Computed values

Within LAK, HfS3 [P21/m] (remark: doubtful: it includes the strain energy of another functional's geometry) is found to have a formation energy of -1.39 eV/atom. Within PBE+D3(BJ), a sheet of InAlS3 [Cm] (1 layer) is found to have a formation energy of -0.81 eV/atom. ScVMnCo [P4mm] was studied in MACE-MPA-0 (machine-learned potential), where its formation energy equals -0.17 eV/atom. Within r²SCAN, ordered KMgSb0.5As0.5 [#74] is found to have a formation energy of -0.79 eV/atom. As measured, As2Te3 (C2/m) has a formation enthalpy of -38 kJ/mol. Within GGA-PBE, alpha-As2Te3 [#12] is found to have a formation energy of -0.02 eV/atom. Cu2MnGeS4 [Pmn21] was studied in MACE-MPA-0 (machine-learned potential), where its formation energy equals -0.43 eV/atom. Within GGA-PBEsol, Hf2NbZr3Zn6 [#35] is found to have a formation energy of -0.15 eV/atom. Within r²SCAN, Au6Cu [#166] (remark: doubtful: it includes the strain energy of another functional's geometry) is found to have a formation energy of 0.00 eV/atom. Within revPBE, Ta5As4 [#87] (remark: doubtful: it includes the strain energy of another functional's geometry) is found to have a formation energy of -0.42 eV/atom. HfTi2N2O [#107] was studied in revPBE (remark: doubtful: it includes the strain energy of another functional's geometry), where its formation energy equals -1.87 eV/atom. When BeS (F-43m) is measured, the formation enthalpy is -56 kcal/mol (zincblende, 298.15 K, solution calorimetry). zincblende BeS was studied in r²SCAN, where its formation energy equals -1.23 eV/atom. Within PBE+D3(BJ), Bi4Sb4Te11Se [Pm] is found to have a formation energy of -0.18 eV/atom. Within GGA-PBEsol, TaNbN [#1] is found to have a formation energy of -1.09 eV/atom. Within LAK, InGaSc3AlN6 [#8] (remark: doubtful: it includes the strain energy of another functional's geometry) is found to have a formation energy of -1.26 eV/atom. Ti2GeO6 [C222] was studied in rSCAN (remark: doubtful: it includes the strain energy of another functional's geometry), where its formation energy equals -2.69 eV/atom. ordered In0.5Ga0.5Se [#6] was studied in PBE+D3(BJ), where its formation energy equals -0.51 eV/atom. ordered K2Na2OI0.5Cl1.5 [#38] was studied in LDA (remark: doubtful: it includes the strain energy of another functional's geometry), where its formation energy equals -1.59 eV/atom. CuPt-ordered Ga2PAs [R3m] was studied in PET-OMat-S (machine-learned potential), where its formation energy equals -0.37 eV/atom. ordered Hg0.8Zn0.2Te [#160] was studied in LDA (remark: doubtful: it includes the strain energy of another functional's geometry), where its formation energy equals -0.18 eV/atom. CdCuAl4O8 [#216] was studied in GGA-PBE, where its formation energy equals -2.34 eV/atom. CuAl5 [#65] was studied in PET-MAD-S 1.6 (machine-learned potential), where its formation energy equals -0.04 eV/atom. AlInCO [#156] was studied in GGA-PBEsol, where its formation energy equals -0.42 eV/atom. Within GGA-PBE, V2MnFe [#123] is found to have a formation energy of -0.22 eV/atom. Within PET-MAD-S 1.6+D3(BJ) (machine-learned potential), a two-dimensional structure of ordered BiSbSe0.5Te2.5 [#12] (1 layer thick) is found to have a formation energy of -0.19 eV/atom. Within PET-OMat-S (machine-learned potential), Ta2RuCo [#123] (remark: not the ground state) is found to have a formation energy of -0.21 eV/atom. In3GaP2Sb2 [Fmm2] was studied in GGA-PBE (remark: doubtful: it includes the strain energy of another functional's geometry), where its formation energy equals -0.15 eV/atom. Within LDA, a two-dimensional structure of alpha-TiBr3 (1 layer thick) (remark: doubtful: it includes the strain energy of another functional's geometry) is found to have a formation energy of -1.51 eV/atom. Within GGA-PBEsol, Pd3Ir2PtGe3 [#6] is found to have a formation energy of -0.34 eV/atom. Within PBE+D3(BJ), SnGe2 [C2/m] (remark: doubtful: it includes the strain energy of another functional's geometry) is found to have a formation energy of 0.04 eV/atom. A two-dimensional structure of CdGeI4 [#6] (1 layer thick) was studied in MACE-MPA-0+D3(BJ) (machine-learned potential), where its formation energy equals -0.72 eV/atom. Within rev-vdW-DF2, ordered Hf0.5Zr0.5Se2 [#166] (remark: doubtful: it includes the strain energy of another functional's geometry) is found to have a formation energy of -1.05 eV/atom. InGaAlP3 [#156] was studied in r²SCAN (remark: doubtful: it includes the strain energy of another functional's geometry), where its formation energy equals -0.51 eV/atom.